{"formula": "cubic perovskite rubidium magnesium trifluoride", "xc": "GGA-PBE", "ΔEf [eV per atom]": -3.23}
{"formula": "zinc blende mercuric selenide", "sg": "F-43m, No. 216", "case": "(100) facet", "xc": "GGA-PBE", "VBM depth below vacuum [eV]": 5.32, "lab value": "HgSe (F-43m): ionisation energy 5.8 eV (photoelectric threshold)"}
{"formula": "intermetallic Fe2Al", "sg": "P-3m1, No. 164", "xc": "r²SCAN", "mass per unit volume [g/cm3]": 6.23, "energy relative to competing phases [meV per atom]": -31, "cohesive energy per atom [eV per atom]": 4.53, "electronic density of states at the Fermi level N(EF) [per eV per atom]": 0.37}
{"formula": "CoBe4Al", "sg": "F-43m", "xc": "r²SCAN", "net magnetic moment μ [μB/atom]": 0.00}